{"formula": "aluminum nitride (AlN)", "case": "rhenium replacing aluminum, q = 0", "xc": "DFT (r2SCAN)", "remark": "such values missed their lab check", "N 1s binding-energy shift from the defect-free crystal in the initial-state approximation (average of 3 atoms 2.0 Å from the defect center) [eV]": 0.40, "N 1s E_B(defective) − E_B(pristine) in the initial-state picture for an atom 2.2 Å from the defect centre [eV]": 0.19, "N 1s E_B(defective) − E_B(pristine) in the initial-state picture for an atom 2.6 Å from the defect centre [eV]": 0.67, "N 1s binding-energy shift from the defect-free crystal in the initial-state approximation (average of 2 atoms 3.6 Å from the defect center) [eV]": 0.12}
{"formula": "Sn in place of one W atom in the top plane of the W(110) surface", "xc": "r2SCAN+rVV10 on rescaled rev-vdW-DF2 geometries", "remark": "the same calculation in rev-vdW-DF2 missed its lab check on pure metals", "substitutional energy of Sn at the W site (reference states: crystalline α-Sn and W) [eV]": -1.41, "energy of segregation from the corresponding site 4.4 Å deep to this site (negative if favorable) [eV]": -3.17}
{"formula": "gas-phase SiH₄ activation by Ru(CH₂CHCHCH₂)(CO)₂ through oxidative addition to yield RuH(CH₂CHCHCH₂)(SiH₃)(CO)₂", "xc": "ωB97X-D3(BJ)", "remark": "the bond is only partly broken in the product", "net atomic charge of Ru in the product from Hirshfeld population analysis [e]": 0.26}
{"formula": "hydroxylated (010)-oriented β-Ga₂O₃ surface with 5.8 × 10¹⁴ terminal and 5.8 × 10¹⁴ bridging OH per cm²", "case": "band of the Ga-O stretch of OH bonded to Ga (mixed with the antisymmetric Ga-O stretch of OH bonded to two Ga; the 2nd highest in wavenumber of 3 such; 2 modes per cell), simulation cell of 1.4 nm²", "xc": "r2SCAN+rVV10", "remark": "such values missed their lab check in r2SCAN+rVV10; noisy force constants; less sure, as it couples to atoms that were held", "intensity-weighted band centre (harmonic) [cm^-1]": 548, "ω_harm (D in place of H) [cm^-1]": 526}